First-principles data

Cu₂O (dicopper oxide) (space group Imma) by GGA-PBEsol → density of states within about 0.2 eV of the Fermi level 0.124 states/eV per atom
Mg6Ni2Ag (space group P-3m1), on the lattice of Mg6Ir2Ag by optB86b-vdW → density of states within about 0.2 eV of the Fermi level 0.455 states/eV per atom
RhPt₂Cu₄Ni (space group I4/mmm), biaxially strained by -0.5% in the (001) plane by HISS+SOC → density of states within about 0.2 eV of the Fermi level 0.569 states/eV per atom, energy relative to the unstrained cell 0.248 meV/atom, mean in-plane stress, positive in tension -0.600 GPa
Au2Ag3 (space group I4/mmm) by DFT-LDA → density of states within about 0.2 eV of the Fermi level 0.273 states/eV per atom, energy relative to the R-3m structure -9.77 meV/atom
VTiTaB3 (space group Imm2) by GGA-PBEsol → density of states within about 0.2 eV of the Fermi level 0.287 states/eV per atom
DyNiAl₂ (space group Cmcm) by GGA-PBEsol → density of states within about 0.2 eV of the Fermi level 2.174 states/eV per atom, spin polarisation near the Fermi level -75.78 %, largest spin moment on one atom 4.749 μB
Mn₃Fe₂Co₂ (space group R3m), biaxially strained by +0.5% in the (0001) plane by r²SCAN+rVV10 → density of states within about 0.2 eV of the Fermi level 1.431 states/eV per atom
Sc₄RhCu₂Sn (space group R-3m) by r²SCAN → density of states within about 0.2 eV of the Fermi level 0.675 states/eV per atom